First-principles data

Ti3Ni4Ge2Si2 (space group Immm, no. 71) was studied in r2SCAN meta-GGA, where its enthalpy of formation equals -0.7 eV per atom. Cd3Be3SSe5 (space group Cm, no. 8) was studied in DFT (PBEsol), where its enthalpy of formation equals -0.6 eV per atom. Within HSE06 hybrid DFT, Cs3SO4Br (space group P-43m, no. 215) is found to have an enthalpy of formation of -1.8 eV per atom. MoCoGaC (space group P-3m1, no. 164) was studied in DFT-LDA (remark: doubtful: it includes the strain energy of another functional's geometry), where its enthalpy of formation equals -0.2 eV per atom. Within LDA+SOC, LiPtPd2 (space group P4/mmm, no. 123) (remark: doubtful: it includes the strain energy of another functional's geometry) is found to have an enthalpy of formation of -0.3 eV per atom. Within DFT (PBEsol), HfFe6Ge4Si2 (space group P6/mmm, no. 191) (remark: doubtful) is found to have an enthalpy of formation of -0.4 eV per atom. WSnPtS6 (space group P3m1, no. 156) was studied in rev-vdW-DF2, where its enthalpy of formation equals -0.5 eV per atom. Within HSE06 hybrid DFT, Sn2Cd2S3Te (space group P4mm) (remark: doubtful: it includes the strain energy of another functional's geometry) is found to have an enthalpy of formation of -0.4 eV per atom. In3As2Sb (space group Immm, no. 71) was studied in SCAN+rVV10 (remark: doubtful: it includes the strain energy of another functional's geometry), where its enthalpy of formation equals -0.1 eV per atom. Within PET-OMat-S (machine-learned potential), Ba2Mg6Si2Ge (space group Imm2, no. 44) is found to have an enthalpy of formation of -0.3 eV per atom. Zn4Se3 (space group R-3m, no. 166) was studied in r2SCAN+D3(BJ), where its enthalpy of formation equals -0.3 eV per atom. Within PET-MAD-S 1.6 (machine-learned potential), AgAlSe2 (silver aluminium selenide) (space group I4/mcm, no. 140) is found to have an enthalpy of formation of -0.6 eV per atom. SrPdTe (space group I41md) was studied in AM05 (remark: doubtful: it includes the strain energy of another functional's geometry), where its enthalpy of formation equals -1.1 eV per atom. Fe2Ni3Ge (space group P-3m1, no. 164) was studied in MS2 (remark: doubtful: it includes the strain energy of another functional's geometry), where its enthalpy of formation equals -0.1 eV per atom. Cd2Al2O4Se (space group P-3m1, no. 164) was studied in PBEsol+D3(BJ) (remark: doubtful: it includes the strain energy of another functional's geometry), where its enthalpy of formation equals -1.8 eV per atom. Au3InBi (space group P3m1) was studied in LAK (remark: doubtful: it includes the strain energy of another functional's geometry), where its enthalpy of formation equals 0.0 eV per atom. CoPt12Rh3 (space group P4/mmm) was studied in r2SCAN meta-GGA (remark: doubtful: it includes the strain energy of another functional's geometry), where its enthalpy of formation equals 0.0 eV per atom. Within HSE06 hybrid DFT, CoAu2Sn2 (space group P3m1, no. 156) (remark: doubtful: a missing or small moment may come from starting with too little spin, or none) is found to have an enthalpy of formation of 0.2 eV per atom. Within rVV10, Mo4SnSTe9 (space group Cm) is found to have an enthalpy of formation of -0.2 eV per atom. Within HSE06 hybrid DFT, Pb2Hg6Se4Te3S (space group Fmm2) is found to have an enthalpy of formation of -0.3 eV per atom. Within DFT-LDA, WTa3S8 (space group P-6m2, no. 187) (remark: doubtful: it includes the strain energy of another functional's geometry) is found to have an enthalpy of formation of -1.2 eV per atom. HfZrSn2O8 (space group Pm, no. 6) was studied in MS2 (remark: doubtful: it includes the strain energy of another functional's geometry), where its enthalpy of formation equals -2.7 eV per atom. Within BLYP, K2ScTlCl6 (space group R3, no. 146) (remark: doubtful: it includes the strain energy of another functional's geometry) is found to have an enthalpy of formation of -2.2 eV per atom. Mg5Zr4 (space group I4/mmm, no. 139) was studied in r2SCAN meta-GGA, where its enthalpy of formation equals 0.0 eV per atom.